{"compound": "η-N2Ti3(11-20)", "system": "6.0 Å thick layer", "method": "PET-MAD-S 1.6 (machine-learned potential)", "surface energy σ [J m⁻²]": 2.90}
{"compound": "Zn3PbS4", "space_group": "Pm-3m", "method": "GGA-PBEsol", "calculated energy band gap [eV]": 0.00}
{"compound": "TaRu", "system": "(010) film, about 10 Å thick, with Co for the outermost Ru", "method": "mBEEF", "remark": "doubtful", "electron work function [eV]": 5.02}
{"compound": "Ge2HfNi4Si2Zr2", "space_group": "Immm", "method": "GAM", "enthalpy of formation [eV per atom]": -0.87}
{"compound": "AlCoIrMg", "space_group": "F-43m", "system": "Rh_Co, on 1 of 8 sublattice sites", "method": "r²SCAN", "a-axis length [Å]": 5.959, "average nearest-neighbor distance at the 8-coordinate dopant site [Å]": 2.600, "ΔV/V (per-atom volumes) [%]": 0.732}
{"compound": "Hf4Nb2Al3C3", "space_group": "C2/c", "system": "neutral C-on-Al antisite (site 1 of 2), 24-atom cell", "method": "AM05", "density of states within about 0.4 eV of the Fermi energy [states/eV per atom]": 0.370}
{"compound": "GeInPd4Pt", "space_group": "P4/mmm", "method": "GGA-PBEsol", "density of states within about 0.4 eV of the Fermi energy [states/eV per atom]": 0.520}
{"compound": "Cu3Ni2Pt(0 1 0)", "space_group": "Cm", "system": "3.9 Å thick layer", "method": "r²SCAN", "remark": "doubtful", "DOS spin polarization near E_F [%]": -32.89}
{"compound": "δ-molybdenum mononitride", "space_group": "P6_3mc", "system": "Ag_Mo (site 1 of 2), on 1 of 16 sublattice sites", "method": "r²SCAN", "density of states within about 0.4 eV of the Fermi energy [states/eV per atom]": 0.389}
{"compound": "BCaRu2Zn2", "space_group": "P4/mmm", "system": "V_B[0], 24-atom simulation cell", "method": "r²SCAN", "mean radial shift ⟨Δr⟩ of the defect's first neighbours (negative if inward) [Å]": 0.052, "largest displacement of a host atom [Å]": 0.091}
{"compound": "La2LuO6Sc(11-20)", "space_group": "P-6m2", "system": "3.8 Å thick layer", "method": "r²SCAN", "electron affinity [eV]": 1.69}
{"compound": "HfS6Se2Sn3", "space_group": "Pm", "system": "V_S[0] (site 5 of 6), 24-atom simulation cell", "method": "optB86b-vdW", "calculated largest eigenvalue gap in the neighborhood of the Fermi level [eV]": 0.345, "calculated energy of the lowest unoccupied state relative to the highest occupied state [eV]": 0.345}
{"compound": "AsAu2Ba2BiPt2Sb2", "space_group": "Pm", "method": "r²SCAN", "density of states within about 0.4 eV of the Fermi energy [states/eV per atom]": 0.331, "excess enthalpy over a mechanical mixture of P21/m BaPtAuBiSb and P21/m BaPtAuAsSb [meV per atom]": 8.837}
{"compound": "I3SbZn3", "space_group": "Pm", "system": "As_Sb, on 1 of 4 sublattice sites", "method": "HSE", "calculated largest eigenvalue gap in the neighborhood of the Fermi level [eV]": 1.962, "calculated energy of the lowest unoccupied state relative to the highest occupied state [eV]": 1.962}
{"compound": "AgNi8Y3", "space_group": "Cm", "system": "Y_Ni[0] (site 2 of 4), 36-atom supercell, referenced to the pure elements", "method": "BEEF-vdW", "remark": "doubtful: it includes the strain energy of another functional's geometry", "formation energy [eV]": 3.06}
{"compound": "ClCs4I3", "space_group": "Cmmm", "method": "M06-HF", "calculated largest eigenvalue gap in the neighborhood of the Fermi level [eV]": 9.157, "calculated energy of the lowest unoccupied state relative to the highest occupied state [eV]": 9.157}
{"compound": "Zn2In2O5", "space_group": "R3m", "method": "HSE", "a-axis length [Å]": 3.429, "c-axis length [Å]": 34.24, "crystallographic density D_x [g/cm³]": 6.293, "mean nearest-neighbour (NN) spacing [Å]": 2.015, "minimum interatomic distance [Å]": 1.959}
{"compound": "CaCu3S3", "space_group": "R-3", "system": "Ba_Ca, on 1 of 8 sublattice sites", "method": "DFT-LDA", "density of states within about 0.4 eV of the Fermi energy [states/eV per atom]": 0.617}
{"compound": "As2CsNaPt", "space_group": "Cmcm", "method": "AM05", "hole eff. mass (directional harmonic avg.) [m_0]": 0.686}
{"compound": "Sc6InN7", "space_group": "R-3", "system": "neutral Sc vacancy, 28-atom cell", "method": "HSE", "remark": "doubtful: the moment doesn't fit the electron count, so bands are partly filled on this k-mesh", "calculated largest eigenvalue gap in the neighborhood of the Fermi level [eV]": 1.309, "calculated energy of the lowest unoccupied state relative to the highest occupied state [eV]": 0.000, "total magnetic moment per cell [μB]": 2.25, "maximum local spin moment [μB]": 0.442}
{"compound": "MgIrGe", "space_group": "P4/nmm", "system": "Cu substituting for Ir, 1 in 8", "method": "DFT-LDA", "density of states within about 0.4 eV of the Fermi energy [states/eV per atom]": 0.434}
{"compound": "Ir3Ti4", "system": "(10-10) film, ~13 Å thick, outermost Ti replaced by Nb", "method": "GGA-PBEsol", "remark": "doubtful: the average over energy may be far from the value at the Fermi level itself, and can even change the other way", "density of states within about 0.2 eV of the Fermi energy [states/eV per atom]": 0.750}
{"compound": "CSScY", "space_group": "R3m", "system": "Si_C, on 1 of 13 sublattice sites", "method": "r2SCAN+rVV10", "substitutional energy [eV]": 1.27}
{"compound": "CoSiZr", "space_group": "P2_1/m", "method": "r²SCAN", "a-axis length [Å]": 6.340, "cell parameter along the b axis [Å]": 3.831, "c-axis length [Å]": 10.86}
{"compound": "AlMoN2Ta2", "space_group": "P4/nmm", "system": "Mo_Ta[0] (site 1 of 2), 48-atom simulation cell", "method": "HSE", "density of states within about 0.4 eV of the Fermi energy [states/eV per atom]": 0.243}
{"compound": "BaInOSr2", "space_group": "P4/mmm", "system": "V_O[0], 30-atom simulation cell", "method": "GGA-PBEsol", "density of states within about 0.4 eV of the Fermi energy [states/eV per atom]": 0.724}
{"compound": "Ir6MnTi5(0 0 1)", "space_group": "P2/m", "system": "6.6 Å thick layer", "method": "r²SCAN", "remark": "not the ground state", "magnetic moment per atom [μB/atom]": 0.31}
{"compound": "Ga4In4Se7Te", "space_group": "P1", "system": "Cd_In (site 1 of 4), on 1 of 8 sublattice sites", "method": "rVV10", "substitutional energy [eV]": 0.62}
{"compound": "In3Mg2Pd2(1 0 0)", "space_group": "C2/m", "system": "13.7 Å thick layer", "method": "MS1", "remark": "doubtful: it includes the strain energy of another functional's geometry", "surface energy σ [J m⁻²]": 0.99}
{"compound": "molybdenum(VI) oxide-II", "space_group": "P2_1/m", "system": "Mg_Mo, on 1 of 8 sublattice sites", "method": "HSE", "calculated largest eigenvalue gap in the neighborhood of the Fermi level [eV]": 3.455, "calculated energy of the lowest unoccupied state relative to the highest occupied state [eV]": 3.455, "total magnetic moment per cell [μB]": 2, "maximum local spin moment [μB]": 0.715, "measured": "undoped MoO3 (α, orthorhombic): band gap 3.0 eV (bulk, approximate value)"}
{"compound": "Br2SeSr2", "system": "S_Br in a sheet, on 1 of 14 sublattice sites", "method": "GGA-PBEsol", "substitutional energy [eV]": 2.80}
{"compound": "ilmenite-type zinc metastannate", "system": "Ti_Sn, on 1 of 8 sublattice sites", "method": "GGA-PBEsol", "substitutional energy [eV]": -4.10}